Simulation summary

- α-cristobalite SiO2(101) surface with 4.9 Si-H groups per nm², reaction Si-H* + MoOCl4 → Si-(MoOCl4·H)*, 1.63 nm² cell, gas at 10 Pa: transition-state theory on rev-vdW-DF2//r2SCAN+rVV10 (remark: this method missed its lab check on sticking probabilities; the product can fall back, so it assumes a further step that takes 1 s; with estimated vibrations) log10 of the net rate per site in s⁻¹ at 150 °C, ignoring competing reactions -11.8, log10 of the net rate per site in s⁻¹ at 250 °C, ignoring competing reactions -10.7, log10 of the net rate per site in s⁻¹ at 350 °C, ignoring competing reactions -11.1, log10 of the net rate per site in s⁻¹ at 450 °C, ignoring competing reactions -11.5
- amorphous Si3N4 with 4.3 NH2 and 4.3 NH per nm², reaction N-H* + Si(nPr)Cl3 → N-Si(nPr)Cl2* + HCl (Si(nPr)Cl3 = trichloro(propyl)silane), 1.16 nm² cell, gas at 10 Pa: transition-state theory on HSE06-D3(BJ)//r2SCAN+rVV10 (remark: r2SCAN+rVV10 missed its lab check on sticking probabilities; its edge-sharing tetrahedra may be unusually reactive; one patch of a glass that a learned potential made; the slab has a lower form) log10 of the net rate per site in s⁻¹ at 150 °C, ignoring competing reactions 0.0, log10 of the net rate per site in s⁻¹ at 250 °C, ignoring competing reactions -0.6, log10 of the net rate per site in s⁻¹ at 350 °C, ignoring competing reactions -0.9, log10 of the net rate per site in s⁻¹ at 450 °C, ignoring competing reactions -1.2
- clean Ru(0001), reaction Ru(dmbd)(CO)3 → Ru(dmbd)(CO)2* + CO* (Ru(dmbd)(CO)3 = tricarbonyl(2,3-dimethylbutadiene)ruthenium) at a full inhibitor layer of pyridine (bound by pyridine → pyridine*; 2.5 per nm²), 1.57 nm² cell, gas at 10 Pa: transition-state theory on rev-vdW-DF2//r2SCAN+rVV10 (remark: not checked against measurements; from a constrained structure, not a true saddle; other bonds change too; the inhibitors move aside, over an unknown barrier; the rate leaves out the wait in a deeper state, so may be far too fast; the top may be a constrained point on the way into the layer; with estimated vibrations) log10 of the net rate per site in s⁻¹ at 150 °C, ignoring competing reactions -18.2, log10 of the net rate per site in s⁻¹ at 250 °C, ignoring competing reactions -15.2, log10 of the net rate per site in s⁻¹ at 350 °C, ignoring competing reactions -13.1
- amorphous HfO2 with 6.7 OH/nm², reaction O-H* + HfCl4 → O-HfCl3* + HCl at a full inhibitor layer of butylphosphonic acid (bound by BuPO3H2 + OH* → PC4H10O3* + H2O; 3.3 per nm²), 1.19 nm² cell, gas at 10 Pa: transition-state theory on ωB97M-V//r2SCAN+rVV10 (remark: not checked against measurements; one patch of a glass that a learned potential made; the top may be a constrained point on the way into the layer; with estimated vibrations) log10 of the net rate per site in s⁻¹ at 150 °C, ignoring competing reactions 0.2, log10 of the net rate per site in s⁻¹ at 250 °C, ignoring competing reactions 2.6, log10 of the net rate per site in s⁻¹ at 350 °C, ignoring competing reactions 3.1